Calculated properties

Q: What does rev-vdW-DF2 give for Rh(110) with one top-layer Rh atom replaced by Sn (remark: this method missed its lab check on pure metals)?
A: The Sn-for-Rh substitution energy vs. α-Sn(s) and Rh(s) is -2.36 eV.